Computed values

Compound  Case  Method  Remark  Electron-impact total ionization cross section (TICS) at 70 eV [Å²]  Electron-impact total ionization cross section (TICS) at 100 eV [Å²]  Electron-impact total ionization cross section (TICS) at 200 eV [Å²]  Electron-impact total ionization cross section (TICS) at 500 eV [Å²]  Electron-impact total ionization cross section (TICS) at 1000 eV [Å²]
gaseous As(iPr)3  name: triisopropylarsine  binary-encounter-Bethe (BEB) theory on G0W0 levels//ωB97X-D3(BJ)  not checked against measurements  31.9  30.5  23.6  13.5  8.13
gaseous Mo(O)HCl  name: chlorohydridooxomolybdenum  binary-encounter-Bethe (BEB) theory on G0W0 levels//ωB97X-D3(BJ)  not checked against measurements  10.1  9.89  7.96  4.74  2.89
gaseous CHClI  name: chloroiodomethyl radical  binary-encounter-Bethe (BEB) theory on G0W0 levels//ωB97X-D3(BJ)  not checked against measurements  11.2  10.5  7.84  4.40  2.61
gaseous Ru(allyl)Br(CO)2  name: (allyl)bromodicarbonylruthenium  binary-encounter-Bethe (BEB) theory on G0W0 levels//ωB97X-D3(BJ)  not checked against measurements  24.2  23.6  18.9  11.3  6.85
gaseous Ti(tBu)(OMe)3  name: (tert-butyl)trimethoxotitanium  binary-encounter-Bethe (BEB) theory on G0W0 levels//ωB97X-D3(BJ)  not checked against measurements  31.1  30.6  24.7  14.7  8.94
gaseous Zr(OMe)3(OSiMe3)  name: trimethoxo(trimethylsiloxo)zirconium  binary-encounter-Bethe (BEB) theory on G0W0 levels//ωB97X-D3(BJ)  not checked against measurements  34.1  33.5  27.0  16.0  9.75
gaseous RhCl(CO)2  name: dicarbonylchlororhodium  binary-encounter-Bethe (BEB) theory on G0W0 levels//ωB97X-D3(BJ)  not checked against measurements  15.0  14.9  12.4  7.53  4.63
gaseous SnCl2(SMe2)  name: dichloro(dimethyl sulfide)tin  binary-encounter-Bethe (BEB) theory on G0W0 levels//ωB97X-D3(BJ)  not checked against measurements  21.7  20.4  15.4  8.67  5.16
gaseous Rh(OAc)3  name: tris(acetato)rhodium  binary-encounter-Bethe (BEB) theory on G0W0 levels//ωB97X-D3(BJ)  not checked against measurements  29.3  29.6  24.8  15.3  9.44
gaseous WHF4  name: tetrafluorohydridotungsten  binary-encounter-Bethe (BEB) theory on G0W0 levels//ωB97X-D3(BJ)  not checked against measurements  8.83  9.39  8.52  5.59  3.55
gaseous As(SiH3)3  name: tris(silyl)arsine  binary-encounter-Bethe (BEB) theory on G0W0 levels//ωB97X-D3(BJ)  not checked against measurements  18.3  16.7  12.1  6.63  3.90